DFT results

| Compound | Symmetry | System | Theory | Result |
|---|---|---|---|---|
| safflorite (cobalt diarsenide) | Pnnm | (010) face, top layer As, then Co | r2SCAN meta-GGA | outward relaxation of surface As atoms relative to the slab center 0.05 Å |
| MnFe2B4 | Immm | (011) face, top layer a half layer of Mn, then B | r2SCAN meta-GGA | outward relaxation of surface Mn atoms relative to the slab center -0.16 Å |
| FeTa3S6 | P6322 | (10-10) surface, ending in half a plane of Ta2S4 over FeTa2S4 | r2SCAN meta-GGA | outward relaxation of surface S atoms relative to the slab center 0.04 Å; outward relaxation of surface Ta atoms relative to the slab center -0.31 Å |
| AlMoO4 | Cmmm | (010) face, top layer O, then AlMoO2 | r2SCAN+U | outward relaxation of surface O atoms relative to the slab center -0.01 Å |
| InAlVF6 | P312 | (2-1-14) face, top layer F, then InAlVF4 | r2SCAN+U | outward relaxation of surface F atoms relative to the slab center 0.40 Å |
| AuGaTe2 | Ibam | (010) face, top layer Te, then AuGa | r2SCAN+rVV10 | outward relaxation of surface Te atoms relative to the slab center 0.00 Å |
| SrMgSi | Pnma | (101) surface, ending in SrSi over Sr | r2SCAN meta-GGA | outward relaxation of surface Si atoms relative to the slab center -0.21 Å; outward relaxation of surface Sr atoms relative to the slab center 0.14 Å |
| BaAgScSe2S | Cmcm | (001) face, top layer a half layer of BaAgS, then Se | r2SCAN meta-GGA | outward relaxation of surface Ba atoms relative to the slab center -0.42 Å; outward relaxation of surface S atoms relative to the slab center 0.01 Å; outward relaxation of surface Ag atoms relative to the slab center -0.04 Å |